DFT results

rhombohedral BaTiO3 (R3m), Mo on Ti's site
functional: r²SCAN with HSE06 band edges
remark: less sure for a partly filled d or f shell; a charge may not be stable; the host's gap is unsure
(1+/2+) double donor level above the valence band: 2.71 eV
(1+/2+) double donor level below the conduction band: 1.25 eV
(0/1+) donor level above the valence band: 2.89 eV
(0/1+) donor level below the conduction band: 1.07 eV
(1-/0) acceptor level above the valence band: 2.95 eV
(1-/0) acceptor level below the conduction band: 1.01 eV

cubic diamond (carbon), Sn–Be defect pair (Sn$_{\mathrm{C}}$–Be$_{\mathrm{C}}$), charge-state-specific ground-state geometry
functional: r2SCAN meta-GGA
remark: one charge would lose its carrier to a band
(1-/0) acceptor level above the valence band: 4.37 eV
dε(0/-1)/dP, referenced to the VBM: 13 meV/GPa
∂(E$_{CBM}$ − ε(0/-1))/∂P: -8 meV/GPa